Calculated properties

Co(0001) on a rutile-type MgF2(101) substrate | r2SCAN+rVV10 with HSE06 band edges | Schottky barrier height for electrons: 3.49 eV
ScNiSb(110) (F-43m) grown on SrN6(011) (Fddd) | r2SCAN+rVV10 | work of separation: 1.03 J m⁻² | minimum atom–atom distance between film and substrate: 2.02 angstrom | dipole-induced potential shift at the interface: 0.59 eV